Simulation summary

PbO2, (110) slab, thickness ~9 Å, S replacing the outermost O atoms
functional: vdW-DF2
EA: 6.44 eV

BaMgO2(100) surface (P4/nmm), 9.8 Å thick layer
functional: HSE
EA: 1.08 eV

NaAlP2Se6, point defect Al_Na^{0} in a sheet, cell size N_atoms = 40
functional: HSE
EA: 3.94 eV

RbSr2TaO5(010) surface (Immm), 12.5 Å thick layer
functional: HSE12s
EA: 2.73 eV

Cd2ZnSe3(010) surface (Imm2), 12.6 Å thick layer
functional: r²SCAN
EA: 4.19 eV

BaCa3Se4(110) surface (P4/mmm), 12.2 Å thick layer
functional: HSE
EA: 1.97 eV

Cs2HgClBr3 (Immm), (100) surface, 8.2 Å film
functional: BEEF-vdW
EA: 4.03 eV

Sr2BiI, (11-20) slab, thickness: approx. 10 Å, indexing: ordered cell, substitution: As for outermost Bi
functional: GGA-PBEsol
EA: 2.43 eV

PtGeTe(010) surface (Pca21), 18.9 Å thick layer
functional: r2SCAN+rVV10
EA: 5.04 eV

Cs2Te3(100) surface (Immm), 8.8 Å thick layer
functional: DFT-LDA
EA: 3.09 eV

CsPdBr3 (C2/m), (010) surface, 10.7 Å film
functional: rev-vdW-DF2
EA: 4.78 eV

Mg2VI6 (P-31m), two-dimensional structure, number of layers: 1
functional: r2SCAN+D3(BJ)
EA: 2.99 eV

CrSeBr (P3m1), two-dimensional structure, number of layers: 1
functional: DFT-LDA
remark: doubtful
EA: 4.34 eV

KNaTl2O2(010) surface (Cm), 7.1 Å thick layer
functional: WC
EA: 1.94 eV

NaReO4(101) surface (I41/a), 9.8 Å thick layer
functional: GGA-PBEsol
EA: 3.42 eV

BaZnO2(100) surface (Pna21), 6.3 Å thick layer
functional: r2SCAN+D3(BJ)
EA: 1.01 eV

KLiS(100) surface (P4/nmm), 17.1 Å thick layer
functional: r2SCAN+rVV10
EA: 1.30 eV

TiSn4S5Se5, point defect V_Se^{0} (site 1 of 5) in a sheet, cell size N_atoms = 30
functional: r²SCAN
EA: 5.26 eV

SrSn2As2(11-20) surface (R-3m), 8.4 Å thick layer
functional: HSE
EA: 3.46 eV

InAl3P3Sb(11-20) surface (R3m), 6.1 Å thick layer
functional: r²SCAN
EA: 4.87 eV

GaAlNSb(010) surface (Cc), 3.7 Å thick layer
functional: MS1
EA: 3.53 eV

MgMoF6 (C2/m), sheet, 1 layer
functional: HSE03
EA: 5.55 eV

HfZrTi2S8 (C2/m), sheet, 1 layer
functional: HISS
EA: 5.44 eV

beta-KBH4(001) surface, 9.8 Å thick layer
functional: HSE
EA: 0.64 eV

PdSnSe4, point defect Se_Sn^{0} in a sheet, cell size N_atoms = 36
functional: r²SCAN
EA: 5.19 eV

SrAc2S2H4(100) surface (I4/mmm), 8.3 Å thick layer
functional: HSEsol
EA: 2.19 eV

Sc3GeN(101) surface (P4/mbm), 3.5 Å thick layer
functional: GGA-PBEsol
EA: 2.74 eV

4H-Ge(10-11) surface, H-terminated 7.6 Å slab
functional: GGA-PBEsol
EA: 3.55 eV

NiAs-type MgTe(11-20) surface, 8.4 Å thick layer
functional: TASK
EA: 2.34 eV

Li2SrGeS4(100) surface (I-42m), 6.5 Å thick layer
functional: SOGGA
EA: 3.65 eV

Cd5SSe4 (I-4), (100) surface, 9.5 Å film
functional: GGA-PBEsol
EA: 4.66 eV

GaBNP, point defect In_Ga in a sheet, 1 of 8 replaced
functional: r²SCAN
EA: 3.87 eV